Formula, Space group, System, Method, Volume [A^3/atom]
BaBeAsH, P3m1, -, PBEsol+D3(BJ), 17.2
Li2Ba2ZrS5, C2/m, +1% biaxial strain in the (001) plane, r2SCAN+D3(BJ), 23.2